Simulation summary

With the study of a defect (r2SCAN, against HSE06's band edges), we obtain for interstitial Cu in CaSmAlTiO6 (Pc) a defect formation enthalpy at mid-gap E_F under the growth conditions most favourable to the defect of 4.03 eV and a copper interstitial defect formation energy relative to the pure element, with the Fermi level at midgap of 4.03 eV.
With the study of a defect (r2SCAN, against HSE06's band edges), we obtain for the H(i) defect in CuZn2GaTe4 (I-42m) a defect formation enthalpy at mid-gap E_F under the growth conditions most favourable to the defect of 2.00 eV.